Simulation summary

LAK gives AlCuAu₂Te₄ (space group Aem2, no. 39) (under 0.5 GPa pressure) a mean density of states in a window of roughly ±0.4 eV centred on EF of 0.509 states/eV per atom.

HSE12 gives NiPtBa₂S₆ (space group Fm-3m, no. 225) a calculated E_gap of 0.00 eV.

PBEsol predicts that WIn₆O₁₂ (space group R-3, no. 148) ([1-100]–[0001] shear strain: +3.6%) has a calculated E_gap of 1.97 eV.

PET-OMat-S (machine-learned potential) predicts that SnMg₅S₅Se (space group Pm, no. 6) has a lowest zone-centre optic mode frequency (negative when imaginary) of 83.53 cm-1.